DFT results

compound  system  method  Al-O Wiberg bond order (bond to the leaving group)
second transition state of Al-O bond rupture in the wet etching of Al$_{2}$O$_{3}$ by aqueous H$_{2}$PO$_{4}$⁻ (cluster model Al(OH)$_{2}$(H$_{2}$O)-OAl(OH)$_{2}$(H$_{2}$O))  3 further explicit waters, etchant at 1 mol/L, a path on which the metal first binds the new group; at this point: Al-O breaks  ωB97M-V/SMD//B3LYP-D4  0.11